First-principles data

When P trapped at a vacancy of Al in CoAl [Pm-3m] is calculated with PBEsol on rescaled r2SCAN geometries (remark: not checked against measurements; run without spin, though r2SCAN would give the crystal moments; the small cell strains the interstitial, raising its energy), the log10 of the vacancy concentration per host atom required to trap 50% of the P at 100 °C is -110.1, the log10 of the vacancy concentration per host atom required to trap 50% of the P at 400 °C is -60.9 and the log10 of the vacancy concentration per host atom required to trap 50% of the P at 800 °C is -38.1.
We ran r2SCAN meta-GGA on P trapped at a vacancy of N in TaN [P-62m] (remark: not checked against measurements; the small cell strains the interstitial, raising its energy) and found that its log10 of the vacancy concentration per host atom required to trap 50% of the P at 100 °C is -55.9, its log10 of the vacancy concentration per host atom required to trap 50% of the P at 400 °C is -30.8 and its log10 of the vacancy concentration per host atom required to trap 50% of the P at 800 °C is -19.2.
When the V_Ti–P complex in titanium disilicide (TiSi2) [No. 70] is calculated with r2SCAN meta-GGA (remark: not checked against measurements; the lowest interstitial has a host atom off its site, which may take a high barrier to reach; in the undisturbed crystal it would dissolve less, bind to vacancies more strongly and perhaps move faster), the log10 of the vacancy concentration per host atom required to trap 50% of the P at 100 °C is -26.2, the log10 of the vacancy concentration per host atom required to trap 50% of the P at 400 °C is -14.6 and the log10 of the vacancy concentration per host atom required to trap 50% of the P at 800 °C is -9.2.